Computed values

PBEsol gives BaSrZr2O6 (space group Amm2) (+1% biaxial strain in the (001) plane, other dimensions held) a mean NN distance of 2.222 Å, a shortest bond length from Zr to its first coordination sphere of 2.070 Å and a longest Zr–neighbour distance in the first coordination sphere of 2.127 Å. PBE predicts that Ba2RuNbO6 (space group P4/mmm) (+2.4% biaxial strain in the (110) plane, other dimensions held) has a mean NN distance of 2.202 Å, a shortest bond length from O to its first coordination sphere of 1.997 Å and a longest O–neighbour distance in the first coordination sphere of 2.148 Å. PBE predicts that Sr2Ta2Ir4Ga (space group C2/m) (on the lattice of Sr2Zr2Ir4Ga) has a mean NN distance of 2.713 Å and an average Ta-site bond length (5 nearest neighbors) of 2.660 Å. r2SCAN predicts that IrNiSi2 (space group Pmn21) (+1.5% shear strain between [100] and [001]) has a mean NN distance of 2.348 Å, a shortest bond length from Ir to its first coordination sphere of 2.345 Å and a longest Ir–neighbour distance in the first coordination sphere of 2.918 Å. r²SCAN+D3(BJ) predicts that ordered InTe0.5Se0.5 (space group Cm) (+1.12% shear strain between [001] and [010]) has a mean NN distance of 2.699 Å, a shortest bond length from In to its first coordination sphere of 2.651 Å and a longest In–neighbour distance in the first coordination sphere of 2.840 Å. PBEsol gives MnP-type nickel monosilicide (space group Pnma) (+1.6% biaxial strain in the (001) plane, other dimensions held) a mean NN distance of 2.283 Å, a shortest bond length from Si to its first coordination sphere of 2.283 Å and a longest Si–neighbour distance in the first coordination sphere of 2.713 Å. PBEsol predicts that HfO2 (hafnium oxide) (space group Pca21) (-2.4% uniaxial strain along [010], other dimensions held) has a mean NN distance of 2.032 Å, a shortest bond length from O to its first coordination sphere of 2.001 Å and a longest O–neighbour distance in the first coordination sphere of 2.192 Å. PBE predicts that CaCu5 (space group F-43m) (on the lattice of CaAu5) has a mean NN distance of 2.901 Å and a mean first-shell distance at the Cu site of 2.984 Å.